Calculated properties

one Na atom on a free-standing graphene monolayer with a divacancy and 4 substitutional O at its rim by rev-vdW-DF2 on r2SCAN+rVV10 geometries (remark: not checked against measurements) -> activation energy for penetration of the sheet from the site where it lands 0.99 eV
one Ca atom on free-standing graphene with a 21.8° tilt boundary of pentagons and heptagons by r2SCAN+rVV10 (remark: not checked against measurements) -> activation energy for penetration of the sheet from the site where it lands 9.92 eV
one Ga atom on a free-standing 1H-MoSe$_{2}$ monolayer with an Se tetravacancy, two adjacent sites vacant in both the top and bottom faces by RPBE on r2SCAN+rVV10 geometries (remark: not checked against measurements; leaving the opening costs more) -> activation energy for penetration of the sheet from the site where it lands 0.20 eV
one Ir atom on a free-standing 1H-WSe$_{2}$ sheet with an O impurity on one Se site of the upper surface by r2SCAN+rVV10 (remark: not checked against measurements; the saddle is unconfirmed; a trap on the path costs more to leave; from below, a trap on the path costs more to leave) -> top-to-bottom penetration barrier (E$_{b}$) from the as-landed adsorbed state 1.33 eV, penetration barrier from below, relative to the landing site 1.59 eV
one Ni atom on a free-standing 1H-MoSe$_{2}$ sheet with an O impurity on one Se site of the upper surface by RPBE on r2SCAN+rVV10 geometries (remark: not checked against measurements; the path crosses beside the opening; a trap on the path costs more to leave) -> top-to-bottom penetration barrier (E$_{b}$) from the as-landed adsorbed state 0.93 eV, penetration barrier from below, relative to the landing site 1.32 eV
Co adatom on free-standing graphene with a hexavacancy (one six-membered ring missing) whose 6 rim atoms are replaced by O by rev-vdW-DF2 on r2SCAN+rVV10 geometries (remark: not checked against measurements; assumes that the spin changes freely) -> activation energy for penetration of the sheet from the site where it lands 0.82 eV
one Mn atom on a substrate-free GaS single layer with an isolated S vacancy in the uppermost S plane by RPBE on r2SCAN+rVV10 geometries (remark: not checked against measurements; a trap on the path costs more to leave; from below, a trap on the path costs more to leave; leaving the opening costs more) -> top-to-bottom penetration barrier (E$_{b}$) from the as-landed adsorbed state 1.79 eV, penetration barrier from below, relative to the landing site 0.64 eV
single Ti atom on free-standing monolayer 1H-TaS$_{2}$ with a single Ta vacancy by rev-vdW-DF2 (remark: not checked against measurements; the atom falls into the opening, which then holds it; a hop in from further out wasn't calculated; leaving the opening costs more) -> activation energy for penetration of the sheet from the site where it lands 0.00 eV
one Sn atom on free-standing monolayer 1T-PtSe2 with one Se vacancy in the upper face by r2SCAN+rVV10 (remark: not checked against measurements; from below, a trap on the path costs more to leave; leaving the opening costs more) -> top-to-bottom penetration barrier (E$_{b}$) from the as-landed adsorbed state 1.79 eV, penetration barrier from below, relative to the landing site 0.74 eV
one Li atom on a free-standing pristine HfSe$_{2}$ monolayer with the octahedral 1T structure by HSE06+rVV10 on r2SCAN+rVV10 geometries (remark: not checked against measurements; may not be converged) -> activation energy for penetration of the sheet from the site where it lands 3.36 eV
one Mo atom on free-standing monolayer 1T-SnS2 with two S vacancies, one in each face and as close as they can be by RPBE on r2SCAN+rVV10 geometries (remark: not checked against measurements) -> activation energy for penetration of the sheet from the site where it lands 1.21 eV
free-standing monolayer 1H-MoS$_{2}$ with one Nb_Mo substitutional defect and one adsorbed Ti atom by HSE06+rVV10 on r2SCAN+rVV10 geometries (remark: not checked against measurements; assumes that the spin changes freely) -> activation energy for penetration of the sheet from the site where it lands 3.19 eV
one Ca atom on a free-standing h-BN monolayer with a four-atom vacancy (one B atom plus its three nearest neighbors removed) by HSE06+rVV10 on r2SCAN+rVV10 geometries (remark: not checked against measurements; leaving the opening costs more) -> activation energy for penetration of the sheet from the site where it lands 0.35 eV
one Sn atom on free-standing pristine monolayer 1T-PtS2 by RPBE on r2SCAN+rVV10 geometries (remark: not checked against measurements; a trap on the path costs more to leave) -> activation energy for penetration of the sheet from the site where it lands 2.66 eV
single Ca atom on freestanding pristine monolayer TaS$_{2}$ in the 1H phase by RPBE on rev-vdW-DF2 geometries (remark: not checked against measurements) -> activation energy for penetration of the sheet from the site where it lands 5.23 eV
single Ru atom on freestanding h-BN monolayer with a 21.8° tilt grain boundary of pentagon-heptagon (5-7) pairs containing N-N bonds by r2SCAN+rVV10 (remark: not checked against measurements; the highest hop lies on one face, not in the crossing) -> top-to-bottom penetration barrier (E$_{b}$) from the as-landed adsorbed state 1.02 eV, penetration barrier from below, relative to the landing site 2.04 eV